Calculated properties

grain boundary diffusion of Nb in bcc Mo along the Σ3(111)[1$\bar{1}$0] symmetric tilt boundary by PBEsol (remark: the same calculation in r2SCAN missed its lab check) -> total activation energy for diffusion along [1$\bar{1}$0] 2.18 eV, total activation energy for diffusion along [11$\bar{2}$] 2.18 eV, change in diffusion activation energy from bulk to boundary (direction of lowest activation energy) -2.08 eV, activation energy in the easiest direction minus the bulk value, plus the segregation energy -2.10 eV
densified SiO$_2$ glass, reaction Si-O + HCl → Si-Cl + H-O of one molecule with one Si-O bond, scissile bond of 1.65 Å chosen to give a low-energy product, attacked Si center 4-fold coordinated by O, departing O 2-fold by Si with a bond angle of 123° by PBE0-D3(BJ) on r2SCAN+rVV10 geometries (remark: barely checked against measurements; the glass is a bond-switching model; probably about 0.2 eV too low, to judge by coupled cluster on molecules) -> TS energy (relative to the isolated molecule and bare glass) 1.14 eV, activation barrier ΔE‡ referenced to the molecule's most stable precursor state at the bond 0.58 eV
amorphous InGaZnO_x (In/Ga/Zn molar ratio 2/3/1), O atom (bonded to 2 In and 1 Ga; 3.02 Å from the defect) at an O vacancy (charge 0; the missing O was bonded to 3 In; nearest metals In at 1.4 Å, In at 2.1 Å, In at 2.2 Å, Ga at 3.1 Å and Zn at 3.3 Å) by LAK on r2SCAN geometries (remark: such values missed their lab check; a learned potential made the glass) -> oxygen-17 quadrupolar coupling C_Q 5.83 MHz
initially bare Si(100), with buckled dimers (p(2×2)), after adsorbing 13.5 F per nm², 1.18 nm² cell by HSE06//r2SCAN+rVV10 (remark: a rebuilt layer, which a real surface needn't reach; r2SCAN+rVV10 missed its lab check on level shifts) -> vacuum-level shift ΔE$_{vac}$ from the unmodified surface, with the slab-interior potential as reference 1.22 eV
4H-silicon carbide, nearest-neighbor C$_{i}$–Mg$_{Si}$ pair, Si_k site, net magnetic moment 1 μB when the charge is -1 and 0 μB when it is -2 by DD-r2SCAN -> E(−1/−2) - E$_{VBM}$ 2.68 eV, E$_{CBM}$ - E(−1/−2) 0.82 eV
the aqueous cleavage of the Si-Br bond of Si(SiH3)3-Br (a cluster model of silicon after a halogen's etch) by water, no further explicit waters, etchant at 1 mol/L, direct path with no adduct by ωB97M-V/SMD//B3LYP-D4 (remark: this method missed its lab check; no saddle was found, so a constrained structure stands in for it) -> electronic energy of the transition state relative to the separated reactants (Si-O forms and Si-Br breaks) 70.2 kJ/mol
rhenium (Re) (P6$_3$/mmc, No. 194), Mg_Re at the (0001) I2 stacking fault by PBEsol on r2SCAN geometries (remark: not checked against measurements) -> segregation energy at the site closest to the fault plane (negative = bound) -0.165 eV
gallium arsenide (GaAs), nearest-neighbor H$_{i}$–Ga$_{As}$ pair, global-minimum configuration found for each charge state by r2SCAN (remark: the spin is unsure) -> lowest principal value of the force dipole tensor at defect charge q = +1, Fermi level at the top of the valence band (positive when it dilates the crystal) -1.9 eV, intermediate principal value of the elastic dipole tensor (positive = expansive) for charge state +1, Fermi level at the VBM 9.4 eV, highest elastic dipole principal value for the defect with charge +1, Fermi level at the top of the valence band (expansion positive) 10.2 eV
bare (111) facet of CuO, reaction Cu* + 2 H(Me2amd)(g) → Cu vacancy holding 2 H + Cu(Me2amd)2(g) (Me2amd = N,N'-dimethylacetamidinate) at a top Cu atom (originally bonded to 3 O), surface unit cell of 1.39 nm² by r2SCAN+rVV10 (remark: this method missed its lab check on which materials etch; another spin state is close in energy; r2SCAN+rVV10 distorts this crystal's cell) -> net reaction energy per atom removed 0.38 eV
amorphous indium gallium oxide with an atomic In:Ga ratio of 2:1, O atom (bonded to 2 In and 1 Ga; 3.44 Å from the defect) at interstitial H (charge -1; as H on metal; nearest metals In at 1.9 Å, In at 1.9 Å, Ga at 2.3 Å, In at 3.2 Å and Ga at 3.3 Å) by LAK on r2SCAN geometries (remark: such values missed their lab check; a learned potential made the glass; usually not the lowest form at this charge) -> oxygen-17 quadrupolar coupling C_Q 4.40 MHz
tetragonal (P42/nmc) phase of Hf$_{0.5}$Zr$_{0.5}$O$_2$ doped with Al on 12.5% of cation sites, with 3.12% of the O sites vacant for charge compensation, epitaxial constraint: polar phase (111), biaxial strain +2%, orientation of lowest energy for this phase, 1 SQS, Hf$_{14}$Zr$_{14}$Al$_4$O$_{62}$ by PBEsol (remark: the same calculation in r2SCAN+rVV10 missed its lab check; the tetragonal cell is distorted, and is tetragonal only on average) -> energy difference with respect to the film in the monoclinic phase -22.4 meV per formula unit
adsorbate-free Au(111) surface, ordered monolayer of the sulfonic acid C8H18O3S (R-SO3H → RSO3* + ½ H2, R = octyl), 3.92 molecules/nm², 2 per cell by optB88-vdW on rev-vdW-DF2 geometries (remark: not checked against measurements; without the herringbone reconstruction) -> ΔE$_{rxn}$ per molecule (vs uncoated surface + gas, negative if favourable) -1.04 eV
gas-phase reaction Ti(N(CH3)2)4 + cyclo[NHSiH2NHSiH2] → Ti(NHSiH2NHSiH2N(CH3)2)(N(CH3)2)3, second reactant: a molecular model of a silazane ring of two Si; surface modeled: silicon nitride by ωB97M-V on a saddle from the learned potential OrbMol-v2 (remark: not checked against measurements; DFT didn't confirm this saddle; a structure keeps a stray imaginary mode) -> electronic energy change from the separated reactants to the transition structure on the singlet potential energy surface -30.3 kJ/mol
gaseous La(OEt)3, name: triethoxolanthanum by binary-encounter-Bethe (BEB) theory on G0W0 levels//ωB97X-D3(BJ) (remark: not checked against measurements) -> peak total electron-impact ionisation cross-section 30.3 Å², electron energy at the ionization cross section maximum 76 eV
monoclinic zirconia (P2$_1$/c, No. 14), nearest-neighbor O$_{i}$–Nb$_{Zr}$ pair, charge -2, spin 1/2, about C1 symmetry, nucleus: Zr with 8 O at 2.08 to 2.52 Å, 3.39 Å from the atom with the most spin by HSE06 (remark: hardly checked against measurements for such a metal; the isotropic part lacks core polarization) -> ⁹¹Zr dipolar hyperfine term T (A∥ = a$_{iso}$ + 2T) 0.48 MHz
gas-phase ion-pair formation e⁻ + La(NMe2)2(OH) → La(NMe2)(OH)⁺ + NMe2⁻ + e⁻ by B2GP-PLYP-D3(BJ)//ωB97X-D3(BJ) (remark: not checked against measurements) -> thermochemical reaction threshold ΔE(0 K) 7.64 eV
zinc-blende GaP (F-43m), Ge on P's site, charge 0, spin 1/2, about C1 symmetry, nucleus: P with 4 Ga at 2.36 to 2.39 Å, 3.8 Å from the atom with the most spin by DD-PBE0 on HSE06 geometries (remark: sensitive to the k-mesh) -> integrated spin magnetization in the atom's Voronoi volume 0.054 electrons
hydroxylated (001) surface of monoclinic HfO$_2$ with 7.6 bridging OH groups per nm², surface O atom (bonded to 2 Hf, and to Al of the adsorbate; 0.4 Å below the adsorbate-free surface's top heavy atom) beside reacted AlCl3 (split into AlCl2 (on Hf and O) and Cl (on Hf)), at a coverage of 0.95/nm² by r2SCAN on r2SCAN+rVV10 geometries (remark: other products may be lower) -> Bader effective charge of oxygen in the ground state -1.41 e, Bader charge on O in the core-hole state, including the charge of the hole -0.84 e
γ-InSe (R3m), interstitial Cr by r2SCAN+rVV10 (remark: a lower state may be missing) -> number of singly occupied orbitals in the +2 charge state 4, number of singly occupied orbitals in the +1 charge state 5, local magnetic moment on the Cr atom in charge state +2, within its PAW sphere 3.46 μB, local magnetic moment on the Cr atom in charge state +1, within its PAW sphere 3.77 μB
wurtzite Al$_{0.67}$Sc$_{0.33}$N(0001) film sandwiched between Ti-terminated TiN(111) electrodes under short-circuit conditions, 8 cation planes thick, ordered alloy with zigzag chains of the rarer cation, rock-salt TiN strained to fit the film, abrupt single-domain model, with Al in place of all the outermost cations at its top interface by LDA on r2SCAN+rVV10 geometries (remark: not checked against measurements; the electrode is strained by up to 5.6%) -> interface-averaged electron Schottky barrier in the up-polarized state minus that in the down-polarized state -0.11 eV, up-polarity energy with respect to down polarity 0.13 J m-2
amorphous InGaZnO_x (In/Ga/Zn molar ratio 1/2/1), O atom (bonded to 1 Ga and 2 Zn; 2.84 Å from the defect) at interstitial H (charge +1; as a hydroxyl; nearest metals Ga at 2.5 Å, Zn at 2.5 Å, Zn at 2.6 Å, In at 2.8 Å and Ga at 3.0 Å) by HSE06 on r2SCAN geometries (remark: such values missed their lab check; a learned potential made the glass) -> oxygen-17 quadrupolar coupling C_Q 5.42 MHz
rock-salt MgO with 2 Al on Mg sites and 1 Mg vacancy in a 16-formula-unit supercell, minimum-energy configuration among those sampled, fully optimized, I4/mmm symmetry, a ≤ b ≤ c in pseudocubic notation by LDA (remark: the same calculation in r2SCAN+rVV10 missed its lab check) -> ω$_{soft}$ (E ∥ a) 175 1/cm, soft-mode frequency ω$_s$ in the b direction 372 1/cm, frequency of the c-polarised soft phonon 372 1/cm, relative contribution of the soft mode to the lattice dielectric constant along a 0.66, fraction of the b-axis ionic permittivity due to the soft mode 0.20, ratio of the soft-mode dielectric strength to the ionic permittivity along c 0.20
niobium arsenide (NbAs) (I4$_1$md, No. 109), free-standing (100) nanofilm (thickness 0.69 nm), slab of 4 atomic layers, ordered N adlayer (2.4 atoms/nm²) on the top surface, 300 K, transport along [010] by PBEsol + non-self-consistent spin-orbit coupling on rescaled r2SCAN geometries (remark: not checked against measurements; functionals differ widely on its moments; run without spin, though it may be magnetic) -> ballistic conductance per width G/W at -0.2 eV relative to the Fermi level 2.95 G₀/nm, ballistic conductance per width G/W at -0.1 eV relative to the Fermi level 3.11 G₀/nm, ballistic conductance per width G/W at +0.1 eV relative to the Fermi level 1.53 G₀/nm, ballistic conductance per width G/W at +0.2 eV relative to the Fermi level 1.72 G₀/nm
rhodium silicide (RhSi) (P2$_1$3, No. 198), B20 structure, tensile strain along [111] with all other stress components zero by RPBE (remark: the same calculation in r2SCAN missed its lab check) -> ideal tensile strength (ITS, first local maximum in true stress) 17.7 GPa
single Ag atom adsorbed on clean MgO(100) by transition-state theory on rev-vdW-DF2 with r2SCAN+rVV10's prefactor (remark: the same calculation in r2SCAN+rVV10 missed its lab check on barriers; only a scale, as the barrier is under 3 kT) -> Γ$_{hop}$ per path in the easiest direction at 250 °C 4.1e+10 s⁻¹, Γ$_{hop}$ per path in the easiest direction at 400 °C 7.5e+10 s⁻¹
amorphous Ga2O3, O atom (bonded to 3 Ga; 2.97 Å from the defect) at an O vacancy (charge +2; the missing O was bonded to 3 Ga; nearest metals Ga at 2.4 Å, Ga at 2.7 Å, Ga at 2.8 Å, Ga at 3.0 Å and Ga at 3.0 Å) by r2SCAN (remark: such values missed their lab check; a learned potential made the glass) -> oxygen-17 quadrupolar coupling C_Q 5.99 MHz, EFG asymmetry parameter η 0.27
isolated Ta adatom at a close-packed step edge of Cu(100) by transition-state theory on RPBE with r2SCAN+rVV10's prefactor (remark: the same calculation in r2SCAN+rVV10 missed its lab check on barriers; the adatom is metastable, as it's lower once it enters or rearranges the surface; functionals disagree on its spin) -> k$_{edge}$ per path for hopping along the step foot (T = 25 °C) 620000 s⁻¹, k$_{edge}$ per path for hopping along the step foot (T = 100 °C) 1.3e+07 s⁻¹, k$_{edge}$ per path for hopping along the step foot (T = 250 °C) 4e+08 s⁻¹, k$_{edge}$ per path for hopping along the step foot (T = 400 °C) 2.7e+09 s⁻¹
low-density non-crystalline InGaZnO$_4$ (mass density 4.75 g/cm³), H atom (neighbours Ga at 1.62 Å (which has 3 O), Zn at 1.90 Å (3 O); nearest O at 2.66 and 2.79 Å) at an O vacancy holding two H (charge 0; as two H on metals; the missing O was bonded to 1 In and 3 Zn; nearest metals Zn at 1.8 Å, In at 1.9 Å, Zn at 2.0 Å, Zn at 3.2 Å and Zn at 3.2 Å) by r2SCAN (remark: such values missed their lab check, which had only other elements; a learned potential made the glass; includes a lasting rearrangement of the glass) -> electric quadrupole coupling constant C_Q of the ²H nucleus 0.078 MHz, EFG asymmetry parameter η 0.06
Zr(C$_2$H$_4$)I$_3$–H bond-breaking step Zr(C$_2$H$_5$)I$_3$* → Zr(C$_2$H$_4$)I$_3$* + H* on Al-terminated D023-ZrAl$_3$(110) by optB88-vdW//rev-vdW-DF2 (remark: the same calculation in rev-vdW-DF2 missed its lab check; the barrier may be too low, as DFT didn't follow the whole path) -> reaction barrier measured from the adsorbed reactant 0.71 eV
clean NiSi(010) (Pnma setting, b the shortest axis), Co atom (bonded to 4 C and Co) of intact adsorbed dicobalt hexacarbonyl tert-butylacetylene, at a coverage of 0.44/nm² by PBEsol ΔSCF on r2SCAN+rVV10 geometries (remark: not checked against measurements; the thin slab distorts; the surface is metastable, as it has a lower form; partly dissociated, with a bond stretched by over 18%; a bond of the surface opens; less sure for a transition metal in a compound) -> core-level Co 2p3/2 binding-energy shift (relative to Co bonded to 5 C and Co in gaseous CCTBA, after adding the adsorbate-free surface's work function) -2.38 eV
Si adsorbed on Nb(110), Si areal density 1.6 nm⁻², minimum-energy site by rev-vdW-DF2 -> maximum atomic displacement d$_{max}$ in the host 0.15 Å, energy penalty for host lattice deformation 0.20 eV
polar orthorhombic (Pca21) ZrO2 with Sc on 6.25% of the cation sites and H on 3.12% of the anion sites, stress-free, one quasi-random Zr30Sc2O62H2 cell by PBEsol (remark: not checked against measurements) -> a-axis length 5.245 Å, b-axis lattice parameter 5.046 Å, c-axis lattice parameter 5.073 Å